First-principles data

Compound & Space group & Theory & Remark & Computed VBM–CBM gap [eV] \\
\hline
PmCd2F7 & P-1 & r2SCAN+rVV10 & 4f levels left out & 4.10 \\
N$_{32}$Si$_{21}$Sr$_7$ & Pm & G0W0 with spin-orbit coupling & - & 3.82 \\